{"compound": "AuSn4Sb", "space_group": "C2/c", "system": "(010) surface, 8.7 Å film", "method": "HSE06", "work function [eV]": 4.64}